DFT results

cobalt germanide (CoGe2) (#225) (spin-orbit: if heavy) was studied in r²SCAN with the coupling to phonons, where its linear specific heat coefficient γ_el (r2SCAN, incl. any SOC correction) equals 4.64 mJ/(mol K²).

Within r2SCAN, magnesium tin antimonide (MgSn3Sb4) (#221) is found to have a bulk modulus of 56 GPa.